Calculated properties

With r2SCAN+rVV10 with HSE06 band edges, we obtain for monoclinic ZnWO4(111)/monoclinic TaON(11-1) a barrier height for holes going from the film to the substrate of -1.10 eV and a barrier height for electrons going from the substrate to the film of 0.169 eV.
Calculations on Pm-3m LaAlO3(110) on R-3m CsICl2(01-12) with r2SCAN+rVV10 with HSE06 band edges yield a barrier height for holes going from the film to the substrate of -0.305 eV and a barrier height for electrons going from the substrate to the film of 1.36 eV.
Calculations on cubic BaSnO3(100)/cubic Ge(110), coincidence cell 4 with r2SCAN+rVV10 with HSE06 band edges yield a barrier height for holes going from the film to the substrate of -3.01 eV and a barrier height for electrons going from the substrate to the film of -1.10 eV.
Calculations on cubic Si(110)/tetragonal ZnSnP2(110) with r2SCAN+rVV10 with HSE06 band edges yield a barrier height for holes going from the film to the substrate of 0.0218 eV and a barrier height for electrons going from the substrate to the film of -0.580 eV.
With r2SCAN+rVV10 with HSE06 band edges, we obtain for I41/amd TiO2(112) on Pm-3m ScF3(110) a barrier height for holes going from the film to the substrate of 2.40 eV and a barrier height for electrons going from the substrate to the film of -2.80 eV.
Calculations on cubic Y3Al5O12(110)/cubic InAs(110) with r2SCAN+rVV10 with HSE06 band edges yield a barrier height for holes going from the film to the substrate of -3.12 eV and a barrier height for electrons going from the substrate to the film of 2.83 eV.
With r2SCAN+rVV10 with HSE06 band edges, we obtain for F-43m BeS(100) on I222 Ag2BaSnS4(001), fit 2 a barrier height for holes going from the film to the substrate of -1.65 eV and a barrier height for electrons going from the substrate to the film of 1.11 eV.
Calculations on I-43d Th3Sb4(110) on P42/mnm SnO2(100) with r2SCAN+rVV10 with HSE06 band edges yield a barrier height for holes going from the film to the substrate of 3.23 eV and a barrier height for electrons going from the substrate to the film of 0.515 eV.
Calculations on tetragonal ThOSe(001)/orthorhombic Li2PdO2(001) with r2SCAN+rVV10 with HSE06 band edges yield a barrier height for holes going from the film to the substrate of -0.545 eV and a barrier height for electrons going from the substrate to the film of -2.48 eV.
Calculations on cubic NaI(100)/tetragonal MgTa2O6(100) with r2SCAN+rVV10 with HSE06 band edges yield a barrier height for holes going from the film to the substrate of 2.16 eV and a barrier height for electrons going from the substrate to the film of 2.18 eV.
Calculations on trigonal SnS2(0001)/rhombohedral AlF3(0001) with r2SCAN+rVV10 with HSE06 band edges yield a barrier height for holes going from the film to the substrate of 7.14 eV and a barrier height for electrons going from the substrate to the film of -1.32 eV.
With r2SCAN+rVV10 with HSE06 band edges, we obtain for cubic MgS(100)/hexagonal ZnO(10-10) a barrier height for holes going from the film to the substrate of 0.689 eV and a barrier height for electrons going from the substrate to the film of 2.00 eV.
Calculations on tetragonal Ga2AsP(112) [zincblende (110)]/TiO2(112) [I4_1/amd], coincidence cell 2 with r2SCAN+rVV10 with HSE06 band edges yield a barrier height for holes going from the film to the substrate of 2.65 eV and a barrier height for electrons going from the substrate to the film of 0.820 eV.
With r2SCAN+rVV10 with HSE06 band edges, we obtain for cubic ZnTe(110)/hexagonal BN(0001), coincidence cell 2 a barrier height for holes going from the film to the substrate of 1.43 eV and a barrier height for electrons going from the substrate to the film of -2.05 eV.
With r2SCAN+rVV10 with HSE06 band edges, we obtain for tetragonal Ga2AsP(100) [zincblende (110)]/cubic CaS(100) a barrier height for holes going from the film to the substrate of 1.10 eV and a barrier height for electrons going from the substrate to the film of -0.539 eV.
With r2SCAN+rVV10 with HSE06 band edges, we obtain for P21/c La2Si2O7(001) on C2/m MnPS3(001) a barrier height for holes going from the film to the substrate of -1.50 eV and a barrier height for electrons going from the substrate to the film of 2.46 eV.
Calculations on cubic SrSe(100)/tetragonal Ba2SnO4(001) with r2SCAN+rVV10 with HSE06 band edges yield a barrier height for holes going from the film to the substrate of 1.00 eV and a barrier height for electrons going from the substrate to the film of -0.478 eV.
With r2SCAN+rVV10 with HSE06 band edges, we obtain for trigonal La2O3(0001)/cubic GaP(111)B a barrier height for holes going from the film to the substrate of -2.39 eV and a barrier height for electrons going from the substrate to the film of 0.671 eV.
Calculations on SnSe(010) [Cmcm]/tetragonal Pb2ZrTiO6(110) [perovskite (100)] with r2SCAN+rVV10 with HSE06 band edges yield a barrier height for holes going from the film to the substrate of 1.83 eV.
With r2SCAN+rVV10 with HSE06 band edges, we obtain for triclinic HfZrO4(001) [baddeleyite (001)]/rhombohedral Bi2Te2S(0001) a barrier height for holes going from the film to the substrate of -2.75 eV and a barrier height for electrons going from the substrate to the film of 2.38 eV.
Calculations on P-31m CaSb2O6(11-20) on Pmc21 ScAlN2(100) [wurtzite (11-20)] with r2SCAN+rVV10 with HSE06 band edges yield a barrier height for holes going from the film to the substrate of -2.09 eV and a barrier height for electrons going from the substrate to the film of -1.49 eV.
With r2SCAN+rVV10 with HSE06 band edges, we obtain for cubic MgO(100)/tetragonal AgLaOS(102) a barrier height for holes going from the film to the substrate of -1.52 eV and a barrier height for electrons going from the substrate to the film of 2.77 eV.
With r2SCAN+rVV10 with HSE06 band edges, we obtain for F-43m ZnS(110) on P-1 Mg2V2O7(001) a barrier height for holes going from the film to the substrate of 2.43 eV and a barrier height for electrons going from the substrate to the film of 1.61 eV.
With r2SCAN+rVV10 with HSE06 band edges, we obtain for Pnma LaInO3(100) on Pm-3m BaSnO3(110) a barrier height for holes going from the film to the substrate of 0.429 eV and a barrier height for electrons going from the substrate to the film of 2.19 eV. When the interface of BaSnO3 with LaInO3 (perovskite) is measured, the conduction band offset is 1.6 eV (in size, approximate).